First-principles data

TiNbRu3Ga [No. 38], uniaxial strain ∥ [001]: +1.5%; vdW-DF2; N(E) within ~0.2 eV of EF 0.238 states/eV per atom; ΔE vs. the undeformed cell 1.946 meV atom⁻¹; uniaxial normal stress (compression negative) 2.922 GPa